Calculated properties

Task: estimate the VASP (PBEsol with hybrid band edges) result for a crystal of CuGaSe2 grown at anion share 1, copper share 1 and a temperature of 650 °C, with lithium doping of 10^18.5 per cm³ (remark: a lower limit).
Answer: log10 of the solubility per cm³ 21.50